In the lab, MgF2 (P42/mnm) shows a size of the birefringence of 0.012 (single crystal, at 589.3 nm) and a refractive index of 1.34 (typical value). MgF₂ (space group I4₁/amd) was studied in r²SCAN, of the electrons alone, at long wavelengths, where its linear birefringence equals 0.009 and its refr. index equals 1.366. Within r²SCAN, of the electrons alone, at long wavelengths, Zn₂MoO₄F₂ (space group C2) is found to have a linear birefringence of 0.314 and a refr. index of 2.116. TlCuThTe₃ (space group Cmcm) was studied in r²SCAN, of the electrons alone, at long wavelengths, where its linear birefringence equals 0.299 and its refr. index equals 3.105. Sm₃(BO₃)S₃ (space group P1̄) was studied in r²SCAN, of the electrons alone, at long wavelengths, where its linear birefringence equals 0.068 and its refr. index equals 2.330. TlSrPS₄ (space group P2₁/m) was studied in r²SCAN, of the electrons alone, at long wavelengths, where its linear birefringence equals 0.204 and its refr. index equals 2.168. Y₂Br₃ (space group C2/m) was studied in r²SCAN, of the electrons alone, where its linear birefringence equals 0.594 and its refr. index equals 2.632. Within r²SCAN, of the electrons alone, at long wavelengths, ordered TlI₀.₅Cl₀.₅ (space group Fm3̄m) is found to have a linear birefringence of 0.000 and a refr. index of 2.421. LiTaOCl4 (space group C2/m) was studied in r²SCAN, of the electrons alone, at long wavelengths, where its linear birefringence equals 0.136 and its refr. index equals 1.980.